Calculated properties

Task: estimate the diffusion Monte Carlo on cohesion (with LDA's fixed nodes, against r2SCAN) result for cesium hexafluorobromate (space group R-3).
Answer: diffusion Monte Carlo correction to the cohesive energy -0.20 eV atom⁻¹

Task: estimate the diffusion Monte Carlo on cohesion (with LDA's fixed nodes, against r2SCAN+rVV10) result for LiMgSbO4 (space group Imma).
Answer: diffusion Monte Carlo correction to the cohesive energy -0.09 eV atom⁻¹

Task: estimate the diffusion Monte Carlo on cohesion (with LDA's fixed nodes, against r2SCAN) result for H<sub>6</sub>SiC<sub>3</sub>ONF<sub>5</sub> (space group Pnma).
Answer: diffusion Monte Carlo correction to the cohesive energy 0.00 eV atom⁻¹

Task: estimate the diffusion Monte Carlo on cohesion (with LDA's fixed nodes, against r2SCAN) result for KSi<sub>2</sub>O<sub>3</sub>N (space group P6<sub>3</sub>22).
Answer: diffusion Monte Carlo correction to the cohesive energy -0.01 eV atom⁻¹

Task: estimate the diffusion Monte Carlo on cohesion (with LDA's fixed nodes, against r2SCAN+rVV10) result for NaAl(PO<sub>4</sub>)F (space group C2/c).
Answer: diffusion Monte Carlo correction to the cohesive energy -0.08 eV atom⁻¹

Q: What does diffusion Monte Carlo on cohesion (with LDA's fixed nodes, against r2SCAN) give for 1T-zirconium disulfide (space group P-3m1)?
A: The diffusion Monte Carlo correction to the cohesive energy is 0.09 eV atom⁻¹.

Task: estimate the diffusion Monte Carlo on cohesion (with LDA's fixed nodes, against r2SCAN) result for margarite-2M1 (CaAl<sub>4</sub>Si<sub>2</sub>O<sub>10</sub>(OH)<sub>2</sub>).
Answer: diffusion Monte Carlo correction to the cohesive energy -0.02 eV atom⁻¹

Task: estimate the diffusion Monte Carlo on cohesion (with LDA's fixed nodes, against r2SCAN) result for BaCd<sub>2</sub>Cl<sub>6</sub> (space group P-31m).
Answer: diffusion Monte Carlo correction to the cohesive energy -0.07 eV atom⁻¹

Task: estimate the diffusion Monte Carlo on cohesion (with LDA's fixed nodes, against r2SCAN) result for cesium selenide (space group Pnma).
Answer: diffusion Monte Carlo correction to the cohesive energy 0.11 eV atom⁻¹

Task: estimate the diffusion Monte Carlo on cohesion (with LDA's fixed nodes, against r2SCAN) result for rock-salt SrTe (space group Fm-3m).
Answer: diffusion Monte Carlo correction to the cohesive energy 0.03 eV atom⁻¹

Q: What does diffusion Monte Carlo on cohesion (with LDA's fixed nodes, against r2SCAN) give for NaAlPH (space group P63mc)?
A: The diffusion Monte Carlo correction to the cohesive energy is -0.01 eV atom⁻¹.

Q: What does diffusion Monte Carlo on cohesion (with LDA's fixed nodes, against r2SCAN) give for orthorhombic BeSiN2 (space group Pna21)?
A: The diffusion Monte Carlo correction to the cohesive energy is -0.01 eV atom⁻¹.